Relaxed structures from a DFT study of these cases:
- an O vacancy with added H near the interface of monoclinic HfO2(001) on amorphous SiO2
- an O vacancy near the interface of monoclinic HfO2(001) on amorphous SiO2

They can include metastable forms and reference structures, such as a clean host or a free molecule. Learned potentials proposed many of the starting structures, and made any amorphous part.

A periodic cell (HHf50O177Si39, charge +3), relaxed in r2SCAN:
267
Lattice="11.4649 0 0 0.1224 11.5557 0 0 0 26.6217" pbc="T T T"
O 0.538 4.085 0.046
O 10.49 1.829 0.104
O 2.875 8.652 0.094
O 7.948 8.831 0.119
O 3.456 11.329 0.088
O 1.168 6.75 0.187
O 6.155 4.153 0.289
O 2.789 2.293 0.528
O 9.651 5.284 0.535
O 0.577 9.317 0.491
O 7.443 0.264 0.637
O 5.422 7.017 0.746
Hf 5.653 11.398 0.708
Hf 3.511 6.794 0.998
Hf 9.991 9.006 0.979
Hf 0.782 2.232 1.209
Hf 7.769 4.483 1.23
Hf 9.144 0.771 1.405
Hf 4.714 3.193 1.388
Hf 2.398 10.108 1.542
Hf 0.129 5.57 1.574
Hf 6.822 7.971 1.662
O 1.183 0.31 1.777
O 8.289 2.664 1.805
O 3.621 4.902 1.764
O 5.897 9.73 1.924
O 10.642 7.349 2.008
O 5.476 1.449 2.378
O 10.131 10.676 2.411
O 0.917 3.771 2.543
O 7.75 6.157 2.455
O 3.289 8.362 2.569
O 10.806 1.742 2.735
O 8.608 8.654 2.734
O 6.301 4.023 2.814
O 1.697 6.281 2.8
O 3.878 10.966 2.75
O 3.55 2.856 3.237
O 10.333 5.107 3.229
O 8.13 0.53 3.308
O 1.251 9.736 3.278
O 5.867 7.556 3.469
Hf 7.147 2.287 3.671
Hf 2.623 4.619 3.698
Hf 9.503 6.958 3.703
Hf 4.839 9.339 3.74
Hf 0.328 11.554 3.654
Hf 3.958 1.05 4.018
Hf 10.871 3.343 4.149
Hf 1.77 7.931 4.128
Hf 8.664 10.274 4.112
Hf 6.319 5.684 4.161
O 1.939 0.788 4.402
O 8.86 3.028 4.492
O 4.331 5.382 4.492
O 6.653 9.947 4.546
O 11.227 7.561 4.568
O 5.881 1.266 5.05
O 1.317 3.628 5.102
O 8.225 5.903 5.119
O 10.538 10.537 5.056
O 3.65 8.245 5.159
O 11.155 1.454 5.336
O 4.355 10.73 5.332
O 6.599 3.759 5.376
O 2.065 6.075 5.413
O 8.937 8.363 5.391
O 3.612 2.04 5.907
O 1.373 8.963 5.942
O 10.504 4.368 5.964
O 5.972 6.649 6.046
O 8.272 11.232 5.985
Hf 6.255 11.062 6.25
Hf 1.601 1.737 6.283
Hf 8.489 4.023 6.333
Hf 10.852 8.615 6.346
Hf 3.932 6.363 6.37
Hf 9.917 0.405 6.718
Hf 5.317 2.773 6.728
Hf 3.115 9.647 6.738
Hf 0.776 5.058 6.784
Hf 7.753 7.265 6.781
O 2.167 11.44 7.045
O 8.967 2.213 7.119
H 6.751 9.059 7.116
O 4.386 4.55 7.151
O 11.316 6.853 7.238
O 6.22 1.075 7.665
O 1.665 3.355 7.711
O 10.901 10.263 7.66
O 8.593 5.637 7.761
O 4.036 7.958 7.768
O 0.113 1.288 7.941
O 4.922 10.465 7.883
O 7.032 3.634 7.995
O 2.453 5.928 8.044
O 9.337 8.192 8.022
O 8.87 0.096 8.546
O 2.052 9.302 8.544
O 4.288 2.435 8.552
O 11.169 4.712 8.636
O 6.695 7.052 8.66
Hf 7.927 1.877 8.91
Hf 1.1 11.117 8.878
Hf 3.33 4.21 8.976
Hf 5.647 8.767 8.99
Hf 10.246 6.514 9.074
Hf 4.723 0.595 9.281
Hf 0.169 2.891 9.372
Hf 7.103 5.199 9.446
Hf 9.403 9.827 9.354
Hf 2.496 7.533 9.458
O 2.732 0.246 9.647
O 7.385 9.579 9.635
O 9.648 2.451 9.872
O 5.099 4.897 9.866
O 0.533 7.115 9.93
O 11.293 10.114 10.225
O 6.606 0.834 10.254
O 2.04 3.164 10.302
O 8.972 5.396 10.41
O 4.441 7.735 10.406
O 0.477 0.988 10.529
O 7.341 3.296 10.537
O 5.134 10.223 10.508
O 2.836 5.598 10.648
O 9.686 7.942 10.718
O 4.335 1.598 11.065
O 8.983 10.932 11.133
O 2.126 8.801 11.163
O 11.272 3.846 11.282
Hf 2.331 1.201 11.518
O 6.72 6.091 11.519
Hf 9.225 3.627 11.607
Hf 7.061 10.493 11.571
Hf 4.722 5.881 11.669
Hf 0.098 8.284 11.717
Hf 10.634 0.014 11.832
Hf 6.144 2.198 11.808
Hf 3.911 9.435 11.938
Hf 1.587 4.561 12.017
Hf 8.417 7.022 12.348
O 7.478 8.737 12.27
O 3.047 11.109 12.319
O 5.002 3.84 12.503
O 1.48 6.926 12.576
O 10.97 9.861 12.726
O 9.652 1.663 12.797
O 2.545 2.868 12.843
O 7.229 0.671 12.868
O 7.627 3.076 13.049
O 4.043 7.668 13.023
O 0.736 0.645 13.111
O 9.374 4.96 13.094
O 5.479 10.502 13.078
O 10.486 7.109 13.155
O 3.266 5.375 13.279
O 4.781 1.57 13.603
Si 3.997 3.069 13.569
O 0.52 4.895 13.64
Si 2.735 6.874 13.628
Si 8.262 1.706 13.664
Si 10.591 5.636 13.949
O 1.599 9.816 14.242
Si 5.052 0.028 14.262
O 8.078 6.988 14.325
Si 0.864 11.301 14.457
O 10.811 11.066 15.029
O 3.867 3.496 15.069
O 2.291 7.405 15.083
O 3.945 10.979 15.073
O 8.214 1.674 15.278
O 6.164 0.238 15.389
O 10.423 5.421 15.535
Si 1.59 8.804 15.539
O 8.943 9.177 15.503
O 1.57 0.433 15.679
Si 8.225 7.725 15.756
O 11.494 8.661 15.905
Si 10.341 9.818 15.979
Si 6.897 1.389 16.251
Si 2.924 11.124 16.313
O 5.999 2.741 16.405
O 6.763 7.897 16.385
Si 4.608 3.589 16.499
O 2.411 9.615 16.685
O 4.786 5.17 16.752
O 9.051 6.96 16.943
Si 10.268 5.903 17.082
O 3.545 2.985 17.538
O 10.226 10.373 17.47
O 3.458 0.338 17.551
O 0.17 6.619 17.562
O 4.57 7.721 17.626
O 7.202 0.794 17.715
Si 6.074 8.338 17.772
Si 4.208 6.158 17.912
O 6.302 9.926 17.857
O 2.628 5.992 18.09
O 10.011 4.742 18.216
Si 3.095 1.695 18.383
O 1.515 1.68 18.682
Si 7.027 11.087 18.725
Si 1.226 6.392 18.764
Si 10.065 10.597 19.056
O 4.984 5.677 19.245
O 6.657 7.711 19.163
O 10.739 0.383 19.448
O 8.469 10.676 19.359
O 1.387 7.742 19.619
O 3.987 1.73 19.709
Si 10.72 4.41 19.677
O 0.663 5.211 19.71
Si 0.387 1.484 19.836
O 11.028 2.857 19.944
O 10.769 9.378 19.862
O 5.952 11.382 19.891
Si 6.15 6.452 20.045
O 7.395 5.481 20.325
Si 0.746 8.937 20.469
O 1.819 10.162 20.45
Si 4.824 0.786 20.708
O 9.811 4.877 20.936
O 1.177 1.036 21.204
O 5.841 1.71 21.546
O 5.473 6.836 21.483
O 3.674 0.008 21.584
Si 8.341 5.025 21.552
Si 2.189 11.27 21.587
O 5.216 4.2 21.989
O 0.54 8.502 22.026
O 7.755 3.607 22.143
Si 6.257 3.014 22.371
Si 5.037 5.709 22.556
O 8.305 6.184 22.718
O 1.687 10.639 23.026
O 3.548 5.843 23.123
Si 0.742 9.343 23.385
O 6.081 2.52 23.922
O 5.988 5.827 23.868
Si 7.386 6.588 23.999
O 10.771 9.78 23.983
O 10.132 0.684 24.331
O 7.107 8.154 24.276
O 11.224 2.98 24.411
O 1.702 4.672 24.352
O 8.267 10.411 24.509
O 3.554 1.45 24.599
Si 3.208 5.17 24.554
O 1.352 8.409 24.568
O 10.703 5.499 24.756
Si 9.801 10.755 24.796
Si 4.831 2.452 24.909
O 4.133 3.904 24.989
Si 0.322 4.352 25.051
Si 11.089 1.606 25.197
O 8.124 6.016 25.343
Si 7.273 9.4 25.298
O 1.131 1.085 25.682
O 3.381 6.215 25.741
Si 9.674 6.197 25.776
O 5.95 10.191 25.759
Si 2.766 1.102 25.972
O 10.135 7.707 26.018
Si 1.385 8.235 26.159
O 5.234 1.837 26.387
O 9.943 10.766 26.434

A periodic cell (HHf50O177Si39, charge +3), relaxed in r2SCAN:
267
Lattice="11.4649 0 0 0.1224 11.5557 0 0 0 26.6217" pbc="T T T"
O 0.531 4.081 0.027
O 10.463 1.847 0.089
O 2.882 8.656 0.073
O 7.957 8.857 0.127
O 3.425 11.329 0.079
O 1.192 6.742 0.2
O 6.127 4.178 0.298
O 2.772 2.299 0.506
O 9.66 5.297 0.541
O 0.59 9.317 0.493
O 7.434 0.288 0.617
O 5.493 7.075 0.689
Hf 5.666 11.419 0.674
Hf 3.588 6.804 0.869
Hf 10.003 9.027 0.942
Hf 0.766 2.241 1.183
Hf 7.752 4.516 1.199
Hf 4.687 3.21 1.334
Hf 9.12 0.779 1.371
Hf 0.151 5.58 1.537
Hf 2.392 10.113 1.514
Hf 6.842 8.01 1.665
O 1.169 0.319 1.772
O 8.285 2.699 1.812
O 3.617 4.95 1.758
O 10.65 7.361 1.992
O 5.951 9.784 1.987
O 5.459 1.496 2.362
O 10.117 10.705 2.41
O 0.921 3.779 2.525
O 7.756 6.181 2.456
O 3.292 8.379 2.562
O 10.796 1.761 2.729
O 8.627 8.672 2.74
O 3.871 10.984 2.734
O 6.299 4.068 2.819
O 1.647 6.286 2.842
O 3.518 2.883 3.2
O 10.336 5.108 3.224
O 8.077 0.521 3.299
O 1.244 9.752 3.274
O 5.844 7.554 3.459
Hf 0.19 0.01 3.626
Hf 7.152 2.322 3.61
Hf 9.537 6.96 3.647
Hf 2.614 4.644 3.669
Hf 4.831 9.354 3.722
Hf 3.926 1.086 3.967
Hf 10.872 3.352 4.127
Hf 6.313 5.701 4.144
Hf 1.774 7.951 4.089
Hf 8.649 10.283 4.097
O 1.925 0.816 4.391
O 8.857 3.009 4.504
O 4.333 5.388 4.521
O 11.239 7.58 4.556
O 6.648 9.855 4.676
O 5.859 1.325 5.009
O 10.51 10.534 5.048
O 1.304 3.644 5.096
O 8.255 5.872 5.108
O 3.655 8.254 5.166
O 11.148 1.446 5.338
O 4.332 10.774 5.302
O 6.6 3.793 5.399
O 2.05 6.09 5.423
O 8.956 8.345 5.376
O 3.61 2.085 5.89
O 1.387 8.977 5.933
O 10.492 4.357 5.972
O 8.248 11.237 5.989
O 6.008 6.734 6.076
Hf 6.221 11.223 6.159
Hf 1.597 1.744 6.27
Hf 8.498 3.959 6.336
Hf 3.881 6.39 6.343
Hf 10.882 8.616 6.323
Hf 9.925 0.378 6.712
Hf 5.288 2.841 6.733
Hf 7.889 7.162 6.673
Hf 3.122 9.656 6.724
Hf 0.763 5.053 6.783
O 2.206 11.453 7.048
O 8.965 2.173 7.129
O 4.43 4.633 7.197
O 11.276 6.854 7.239
O 6.181 1.128 7.66
O 1.663 3.364 7.706
O 10.904 10.237 7.653
O 8.573 5.608 7.78
O 4.087 7.941 7.793
O 5.063 10.403 7.827
O 0.117 1.268 7.936
O 7.047 3.605 8.029
O 2.43 5.948 8.045
H 5.839 6.673 8.047
O 9.259 8.17 8.005
O 8.844 0.047 8.53
O 4.26 2.478 8.548
O 2.094 9.302 8.525
O 11.165 4.704 8.639
O 6.574 7.048 8.568
Hf 7.937 1.826 8.923
Hf 1.107 11.109 8.883
Hf 3.303 4.248 9.004
Hf 10.242 6.496 9.094
Hf 5.522 8.855 9.132
Hf 4.703 0.657 9.29
Hf 0.17 2.881 9.38
Hf 9.394 9.79 9.366
Hf 7.14 5.071 9.542
Hf 2.47 7.546 9.508
O 7.338 9.496 9.595
O 2.741 0.235 9.652
O 9.642 2.425 9.868
O 5.114 4.92 9.872
O 0.534 7.088 9.939
O 11.274 10.12 10.193
O 6.592 0.816 10.259
O 2.031 3.178 10.303
O 8.995 5.345 10.411
O 0.478 0.971 10.525
O 4.423 7.745 10.462
O 7.344 3.27 10.57
O 5.076 10.261 10.557
O 2.857 5.602 10.666
O 9.695 7.911 10.702
O 4.33 1.629 11.047
O 8.955 10.899 11.113
O 2.107 8.831 11.154
O 11.267 3.817 11.281
Hf 2.309 1.212 11.538
O 6.732 6.07 11.512
Hf 7.049 10.458 11.612
Hf 9.255 3.571 11.655
Hf 4.715 5.873 11.71
Hf 0.112 8.221 11.755
Hf 10.753 11.508 11.828
Hf 6.136 2.154 11.851
Hf 3.83 9.462 12.013
Hf 1.555 4.574 12.082
O 7.461 8.71 12.264
Hf 8.412 7.006 12.42
O 3.057 11.17 12.373
O 5.015 3.834 12.513
O 1.472 6.835 12.593
O 10.96 9.806 12.7
O 9.645 1.634 12.791
O 7.242 0.626 12.885
O 2.552 2.865 12.852
O 4.01 7.659 13.041
O 0.71 0.624 13.1
O 7.617 3.029 13.076
O 9.342 4.922 13.11
O 5.486 10.491 13.105
O 10.484 7.04 13.165
O 3.281 5.35 13.318
O 4.796 1.566 13.593
Si 4 3.073 13.583
Si 2.709 6.847 13.646
Si 8.269 1.665 13.688
O 0.454 4.745 13.674
Si 10.577 5.564 13.98
O 1.605 9.799 14.237
Si 5.052 0.022 14.282
O 8.078 6.967 14.357
Si 0.86 11.286 14.454
O 10.806 11.052 15.014
O 3.876 3.457 15.092
O 2.273 7.391 15.098
O 3.946 10.97 15.085
O 8.233 1.642 15.299
O 6.157 0.255 15.407
Si 1.583 8.798 15.548
O 8.94 9.172 15.496
O 10.394 5.397 15.566
O 1.569 0.426 15.666
Si 8.234 7.718 15.78
O 11.488 8.662 15.915
Si 10.332 9.819 15.984
Si 6.907 1.389 16.277
Si 2.917 11.122 16.319
O 6.03 2.756 16.414
O 6.768 7.871 16.402
Si 4.628 3.589 16.517
O 4.785 5.176 16.738
O 2.406 9.613 16.689
O 9.078 6.981 16.972
Si 10.276 5.903 17.11
O 10.214 10.382 17.469
O 3.451 0.342 17.552
O 3.579 2.986 17.568
O 0.202 6.593 17.558
O 7.198 0.795 17.739
O 4.584 7.721 17.654
Si 6.093 8.33 17.788
Si 4.231 6.153 17.922
O 6.334 9.917 17.856
O 2.655 5.981 18.123
O 10.011 4.756 18.255
Si 3.105 1.694 18.4
O 1.526 1.697 18.694
Si 7.038 11.076 18.743
Si 1.245 6.383 18.778
Si 10.076 10.602 19.058
O 5.04 5.65 19.228
O 6.687 7.704 19.174
O 10.756 0.385 19.447
O 8.482 10.685 19.379
O 1.395 7.74 19.623
O 3.997 1.707 19.724
Si 10.734 4.411 19.707
O 0.679 5.208 19.729
Si 0.398 1.484 19.848
O 10.781 9.377 19.854
O 5.947 11.345 19.9
O 11.036 2.856 19.963
Si 6.187 6.436 20.045
O 7.434 5.473 20.344
Si 0.752 8.936 20.471
O 1.831 10.157 20.461
Si 4.835 0.762 20.721
O 9.841 4.874 20.98
O 1.192 1.033 21.212
O 5.872 1.685 21.537
O 5.49 6.818 21.473
Si 8.363 5.012 21.581
Si 2.197 11.264 21.6
O 3.807 11.553 21.606
O 5.25 4.178 21.965
O 0.534 8.502 22.027
O 7.779 3.587 22.161
Si 6.279 2.99 22.364
Si 5.048 5.683 22.534
O 8.312 6.166 22.753
O 1.685 10.634 23.037
O 3.546 5.791 23.065
Si 0.731 9.342 23.388
O 6.072 2.491 23.911
O 5.979 5.811 23.862
Si 7.373 6.571 24.019
O 10.76 9.79 23.98
O 10.105 0.695 24.318
O 1.698 4.684 24.342
O 7.107 8.139 24.296
O 11.213 2.987 24.392
Si 3.217 5.158 24.518
O 8.249 10.415 24.517
O 3.526 1.424 24.57
O 1.33 8.399 24.571
O 10.691 5.501 24.751
Si 9.786 10.763 24.79
Si 4.806 2.425 24.878
O 4.116 3.875 24.968
Si 0.319 4.358 25.028
Si 11.065 1.617 25.179
Si 7.261 9.397 25.303
O 8.109 6.001 25.374
O 1.104 1.097 25.682
O 3.456 6.221 25.665
Si 9.671 6.204 25.775
O 5.925 10.16 25.776
Si 2.746 1.099 25.95
O 10.132 7.712 26.014
Si 1.382 8.221 26.16
O 5.204 1.821 26.364
O 9.955 10.783 26.426

A periodic cell (HHf50O177Si39, charge +3), relaxed in r2SCAN:
267
Lattice="11.4649 0 0 0.1224 11.5557 0 0 0 26.6217" pbc="T T T"
O 0.521 4.088 0.034
O 10.455 1.852 0.092
O 2.861 8.658 0.065
O 7.955 8.855 0.142
O 3.411 11.331 0.063
O 1.186 6.741 0.206
O 6.125 4.19 0.302
O 2.765 2.301 0.511
O 9.65 5.297 0.548
O 0.57 9.314 0.481
O 7.428 0.293 0.617
O 5.455 7.102 0.74
Hf 5.659 11.435 0.687
Hf 3.548 6.794 0.864
Hf 9.995 9.013 0.95
Hf 0.758 2.256 1.184
Hf 7.747 4.513 1.212
Hf 4.686 3.219 1.343
Hf 9.117 0.778 1.372
Hf 2.352 10.126 1.482
Hf 0.138 5.582 1.556
Hf 6.834 8.026 1.677
O 1.149 0.321 1.755
O 8.283 2.689 1.814
O 3.603 4.948 1.752
O 10.633 7.36 2.012
O 5.967 9.819 2.04
O 5.458 1.491 2.366
O 10.127 10.698 2.422
O 0.92 3.784 2.534
O 7.738 6.193 2.46
O 3.272 8.383 2.553
O 10.799 1.759 2.733
O 3.836 11.005 2.696
O 6.305 4.06 2.819
O 8.62 8.674 2.771
O 1.644 6.291 2.851
O 3.536 2.898 3.212
O 10.327 5.107 3.234
O 8.065 0.493 3.301
O 1.25 9.755 3.274
O 5.879 7.608 3.503
Hf 0.224 0.026 3.635
Hf 7.16 2.322 3.622
Hf 2.624 4.658 3.691
Hf 9.521 6.946 3.689
Hf 4.706 9.365 3.659
Hf 3.946 1.097 3.972
Hf 10.888 3.351 4.142
Hf 1.747 7.944 4.125
Hf 8.757 10.293 4.084
Hf 6.325 5.699 4.161
O 1.946 0.817 4.385
O 8.87 2.995 4.497
O 4.348 5.406 4.512
O 11.223 7.576 4.577
H 6.731 8.679 4.712
O 6.668 9.652 4.772
O 5.885 1.302 5.009
O 10.541 10.547 5.048
O 1.328 3.646 5.098
O 8.247 5.864 5.124
O 3.644 8.272 5.16
O 11.169 1.451 5.341
O 4.396 10.775 5.254
O 6.602 3.782 5.379
O 2.083 6.098 5.439
O 8.936 8.338 5.418
O 3.63 2.071 5.883
O 1.377 8.981 5.941
O 8.237 11.222 5.949
O 10.512 4.349 5.972
O 6.017 6.765 6.039
Hf 6.235 11.238 6.221
Hf 1.614 1.744 6.284
Hf 8.505 3.963 6.328
Hf 3.94 6.39 6.385
Hf 10.87 8.596 6.367
Hf 9.927 0.393 6.73
Hf 5.297 2.842 6.747
Hf 3.128 9.647 6.741
Hf 0.789 5.052 6.798
Hf 7.867 7.128 6.798
O 2.242 11.458 7.05
O 8.961 2.177 7.123
O 4.42 4.603 7.185
O 11.312 6.847 7.252
O 10.899 10.248 7.65
O 6.183 1.105 7.66
O 1.674 3.346 7.708
O 8.637 5.566 7.767
O 4.053 7.954 7.793
O 5.105 10.342 7.795
O 0.121 1.26 7.931
O 7.037 3.619 8.009
O 9.317 8.165 8.024
O 2.451 5.927 8.06
O 8.849 0.071 8.521
O 4.27 2.447 8.55
O 2.066 9.294 8.51
O 11.192 4.705 8.644
O 6.722 7.072 8.611
Hf 7.937 1.867 8.937
Hf 1.109 11.103 8.89
Hf 3.315 4.227 9.021
Hf 10.26 6.494 9.12
Hf 5.596 8.711 9.097
Hf 4.708 0.61 9.307
Hf 0.179 2.882 9.39
Hf 9.393 9.808 9.374
Hf 7.091 5.186 9.492
Hf 2.48 7.542 9.508
O 7.36 9.565 9.575
O 2.744 0.213 9.659
O 9.65 2.432 9.863
O 5.1 4.888 9.889
O 0.544 7.085 9.952
O 6.599 0.828 10.247
O 11.284 10.127 10.2
O 2.038 3.166 10.31
O 8.976 5.37 10.399
O 4.439 7.707 10.448
O 0.485 0.976 10.528
O 5.101 10.217 10.52
O 7.344 3.288 10.551
O 2.848 5.595 10.678
O 9.708 7.923 10.715
O 4.336 1.605 11.047
O 2.127 8.824 11.14
O 8.967 10.915 11.117
O 11.263 3.838 11.27
Hf 2.315 1.2 11.548
O 6.718 6.073 11.513
Hf 9.231 3.603 11.631
Hf 7.049 10.47 11.581
Hf 4.708 5.862 11.721
Hf 6.144 2.181 11.83
Hf 0.122 8.235 11.761
Hf 10.758 11.524 11.836
Hf 3.862 9.456 11.984
Hf 1.551 4.575 12.09
O 7.446 8.712 12.227
Hf 8.41 7.018 12.401
O 3.057 11.147 12.363
O 5.005 3.83 12.521
O 1.472 6.848 12.603
O 10.971 9.821 12.706
O 9.646 1.648 12.783
O 7.237 0.648 12.865
O 2.549 2.861 12.855
O 4.017 7.658 13.03
O 0.722 0.636 13.106
O 7.618 3.049 13.065
O 9.336 4.941 13.097
O 5.49 10.495 13.088
O 10.484 7.056 13.168
O 3.274 5.355 13.329
O 4.791 1.561 13.592
Si 3.996 3.059 13.589
Si 2.713 6.858 13.648
Si 8.267 1.68 13.673
O 0.445 4.752 13.674
Si 10.569 5.577 13.974
O 1.607 9.81 14.246
Si 5.057 0.019 14.27
O 8.075 6.987 14.343
Si 0.868 11.297 14.459
O 10.814 11.068 15.02
O 3.864 3.45 15.095
O 2.284 7.406 15.102
O 3.957 10.967 15.085
O 8.228 1.656 15.285
O 6.168 0.248 15.393
O 8.945 9.184 15.49
O 10.381 5.402 15.56
Si 1.588 8.809 15.554
O 1.583 0.437 15.668
Si 8.234 7.732 15.767
O 11.494 8.674 15.925
Si 10.336 9.83 15.982
Si 6.906 1.39 16.263
Si 2.929 11.128 16.318
O 6.02 2.751 16.409
O 6.768 7.887 16.392
Si 4.621 3.586 16.515
O 4.781 5.174 16.735
O 2.412 9.623 16.696
O 9.072 6.992 16.964
Si 10.266 5.91 17.102
O 10.207 10.395 17.466
O 3.461 0.349 17.552
O 3.575 2.994 17.575
O 0.195 6.595 17.553
O 4.583 7.72 17.645
O 7.197 0.796 17.728
Si 6.09 8.334 17.779
Si 4.226 6.154 17.915
O 6.32 9.922 17.858
O 2.65 5.988 18.119
O 10.002 4.763 18.251
Si 3.101 1.697 18.401
O 1.521 1.69 18.692
Si 7.03 11.083 18.736
Si 1.237 6.386 18.772
Si 10.065 10.607 19.054
O 5.032 5.653 19.225
O 6.683 7.705 19.166
O 8.471 10.689 19.377
O 10.746 0.387 19.455
O 1.383 7.74 19.625
O 3.984 1.714 19.733
Si 10.727 4.415 19.7
O 0.673 5.21 19.723
Si 0.392 1.486 19.845
O 10.768 9.378 19.846
O 5.942 11.359 19.895
O 11.031 2.859 19.957
Si 6.18 6.439 20.038
O 7.425 5.475 20.343
Si 0.737 8.938 20.465
O 1.817 10.157 20.461
Si 4.825 0.765 20.722
O 9.834 4.875 20.976
O 1.185 1.036 21.213
O 5.484 6.822 21.468
O 5.858 1.683 21.55
Si 8.357 5.013 21.577
Si 2.187 11.265 21.597
O 3.798 11.548 21.605
O 5.246 4.18 21.967
O 0.509 8.509 22.024
O 7.774 3.588 22.159
Si 6.274 2.992 22.366
Si 5.042 5.687 22.528
O 8.305 6.167 22.752
O 1.672 10.635 23.037
O 3.539 5.789 23.059
Si 0.715 9.344 23.384
O 6.072 2.502 23.919
O 5.969 5.821 23.86
Si 7.367 6.572 24.018
O 10.749 9.794 23.993
O 10.091 0.699 24.329
O 7.104 8.139 24.308
O 11.204 2.994 24.395
O 1.694 4.689 24.352
Si 3.215 5.161 24.514
O 8.237 10.42 24.536
O 3.523 1.436 24.571
O 1.312 8.39 24.562
O 10.684 5.505 24.756
Si 9.775 10.767 24.804
Si 4.805 2.433 24.883
O 4.114 3.883 24.976
Si 0.313 4.363 25.033
Si 11.055 1.624 25.182
Si 7.253 9.396 25.317
O 8.101 6.001 25.374
O 1.097 1.106 25.677
O 3.459 6.232 25.656
Si 9.66 6.199 25.78
O 5.917 10.145 25.809
Si 2.738 1.109 25.946
O 10.125 7.708 26.023
Si 1.365 8.215 26.15
O 5.2 1.828 26.371
O 9.945 10.784 26.441
